Within r2SCAN, KTaN2 [I-42d] is found to have a V/N of 18 A^3/atom. Within MACE-MPA-0 (machine-learned potential), Sr3TiAl2O9 [P-3m1] is found to have a V/N of 12 A^3/atom. LiLaSn2O6 [R3] was studied in r2SCAN, where its E_form equals -2.3 eV atom⁻¹. Within HSE06+BSE, BaBeSnO4 [Cm] is found to have an electron–hole binding energy of the lowest direct excitonic state of 0.672 eV and an index of refraction n at a wavelength of 589 nm accounting for electron-hole attraction of 1.936. Within PBEsol, TlHgInCl6 [P312] is found to have a Debye temperature from elastic constants of 121.3 K. Within r2SCAN+SOC, IrRu3 [Imm2] (remark: doubtful: it includes the strain energy of another functional's geometry) is found to have a mixing energy relative to Ru and Ir in the P63/mmc structure of -71.18 meV per atom. Ca4Au4AsP3 [Fmm2] was studied in PET-OMAD-S (machine-learned potential), where its polycrystalline transverse sound velocity equals 2.181 km s⁻¹ and its Debye temperature from elastic constants equals 263.1 K. Ti2GeO [R3m] was studied in PBEsol+DMFT, where its largest screened d-shell local moment in the paramagnetic phase equals 0.198 μ_B, its largest instantaneous d-shell magnetic moment equals 1.602 μ_B and its QP mass enhancement equals 1.258. NbCr2C2N [Amm2] was studied in r2SCAN (remark: without LO-TO splitting), where its highest-frequency Γ mode without LO–TO splitting equals 659 1/cm. VSiC2 [Pmn21] (fixed WSiC2 cell) was studied in r2SCAN, where its near-Fermi-level density of states (DOS, window half-width ≈ 0.2 eV) equals 0.476 states/eV per atom, its spin polarisation of the electronic states near the Fermi level equals 82.99 % and its maximum local spin moment equals 0.836 μ_B. NbMo2C2 [R-3m] was studied in r2SCAN+SOC, where its V/N equals 12 A^3/atom. GaBiCl6 [P312] was studied in rVV10 (remark: without LO-TO splitting), where its highest-frequency Γ mode without LO–TO splitting equals 256 1/cm. Within HISS, ordered In0.4Al0.6P [Imm2] (fixed In2Al3As5 cell) is found to have a computed lowest direct bandgap of 2.495 eV. Within PBEsol, Hf2CoN [Cmcm] (-0.8% uniaxial strain along [010]) is found to have a V/N of 13 A^3/atom. 2H-carborundum was studied in PBEsol, where its lowest optical phonon frequency at Γ (imaginary shown as negative) equals 253.3 1/cm, its orientationally averaged electronic relative permittivity ε_r,∞ equals 7.144, its long-wavelength index of refraction (isotropic average) equals 2.673 and its birefringence Δn (n_e − n_o) equals 0.070. In experiments on it, the electronic permittivity is 6.51 (2H, in the basal plane) and the refractive index is 2.6686 (2H, at 500 nm). In experiments on SiC (phase not stated), the size of the birefringence is 0.043 (single crystal, at 589 nm). CaBiAsO6 [P312] was studied in PBEsol, where its Debye temperature from elastic constants equals 407.7 K.